When the B_Ga–Mn_Ga center in hexagonal gallium(III) nitride (charge +1, spin 3/2, about C1 symmetry, nucleus: Ga with 4 N at 1.94 to 1.98 Å, 3.12 Å from the atom with the most spin) is calculated with r2SCAN on HSE06 geometries, the quadrupole coupling eQVzz/h of ⁶⁹Ga is 11.6 MHz and the net spin on the atom (in its Voronoi cell) is 0.012 electrons.